DFT results

Q: What does rev-vdW-DF2 give for the surface reaction BHOC(CH3)(CHC(CH3)(O))_ads → acac_ads + BH_ads on Rh(111) (acac: acetylacetonate)?
A: The TS B···O distance (bond cleavage) is 2.08 angstrom, the modulus of the imaginary harmonic frequency of the transition structure on a rigid slab is 201 cm-1, the net charge on the adsorbate at the saddle point (Bader partitioning) is -0.42 e and the change in forward activation energy on including zero-point energy is -0.06 eV.

Task: estimate the rev-vdW-DF2 result for the reaction BH2OCH(CH2N(CH3)2)(CH3)* → dmap* + BH2* on Ni(111) (dmap: 1-dimethylamino-2-propoxide).
Answer: TS B···O distance (bond cleavage) 2.06 angstrom, modulus of the imaginary harmonic frequency of the transition structure on a rigid slab 304 cm-1, net charge on the adsorbate at the saddle point (Bader partitioning) -0.49 e and change in forward activation energy on including zero-point energy -0.01 eV